DFT results

one-shot HSE06 on r²SCAN+rVV10 orbitals and geometries run on a free-standing (111) film of 5 cation layers cut from polar orthorhombic (Pca21) Hf0.5Zr0.5O2, polar axis c, Hf and Zr in alternate planes, with 2 H2O taken up on each face and 1 × (H⁺ taken off on the positive face and H⁺ added on the negative face) per 45 Å² cell (remark: not checked against measurements; sensitive to the arrangement of H; the k-mesh can miss a band edge) finished: IP of the P+ surface = 7.02 eV, E_vac − E_VBM at the negative polar surface = 7.08 eV, electron affinity χ of the positively poled surface = 1.24 eV, electron affinity χ of the negatively poled surface = 1.30 eV, calculated VBM–CBM gap (counting any surface states) = 5.78 eV
rev-vdW-DF2 run on a-SiO2 terminated by OH at an areal density of 4.1 nm⁻², band of the bend of SiH bonded to two Cl and O (the lower in wavenumber of 2 such; one mode per cell) at the reacting site before the step O-SiHCl2* + H2O → O-SiHCl(OH)* + HCl (earlier: SiHCl3 binds at O-H and loses Cl as HCl), 1.5 nm² cell (remark: such values missed their lab check in r2SCAN+rVV10; one small patch, and a learned potential made the glass) finished: harmonic vibrational frequency = 772 1/cm